Simulation summary

With DFT-r2SCAN, we obtain for the (0001) surface of ScAl3C3 [P63/mmc] (ending in half a plane of Sc over C) a perpendicular relaxation of the outermost scandium atoms away from the slab's central plane of -0.34 Å.

Calculations on a nitrogen dopant on a selenium site (N(Se)) in ordered SrSe0.75S0.25 [#123] (Wyckoff position 2g (0, 0, 0.25)) with r²SCAN+rVV10 with HSE06 band edges yield a no. of unpaired electrons for defect charge +1 of 2, a no. of unpaired electrons for defect charge 0 of 1 and a no. of unpaired electrons for defect charge -1 of 0.00.

With DFT-r2SCAN, we obtain for a neutral barium vacancy (V(Ba)) in ordered Ba1.5Sr0.5NF [#8] (2a site (0, 0, 0), Ba-rich conditions) an E_form of 2.9 eV.

With PBE0, we obtain for the oxygen–hydrogen complex (O(N)–H(i)) in beta-silicon nitride [#176] (remark: the host may rearrange around O_N–H_i(-4); some electrons of O_N–H_i(-4) may be the host's own; O_N–H_i(-4) may not be converged) a transition level ε(2−/4−) measured from the VBM of 5.84 eV.